Computed values

With LDA, we obtain for rhombohedral Fe$_3$Ge$_2$Mo$_3$ [R32] (remark: doubtful: it includes the strain energy of another functional's geometry) an excess enthalpy over a mechanical mixture of Pm-3n Fe$_3$Ge and Pm-3n Mo$_3$Ge of 138.2 meV atom⁻¹.